Within Boltzmann equation in PET-MAD, on a structure that the potential relaxed and DFT didn't, MgPd8 [I4/mmm] (temperature: 300) (remark: without scattering by electrons; metallic, and in good metals electrons carry most of the heat; the lattice part leaves out scattering by electrons, so may be too high) is found to have a lattice thermal conductivity along b at 300 K by the Boltzmann equation in a learned potential of 4.70 W/(m K) and a lattice thermal conductivity along c at 300 K by the Boltzmann equation in a learned potential of 5.53 W/(m K).
orthorhombic SnTi5 [Cmmm] (temperature: 300) was studied in Boltzmann equation in PET-OMat, on a structure that the potential relaxed and DFT didn't (remark: without scattering by electrons or spins; metallic, and in good metals electrons carry most of the heat; the lattice part leaves out scattering by electrons, so may be too high), where its lattice thermal conductivity along b at 300 K by the Boltzmann equation in a learned potential equals 3.49 W/(m K) and its lattice thermal conductivity along c at 300 K by the Boltzmann equation in a learned potential equals 6.90 W/(m K).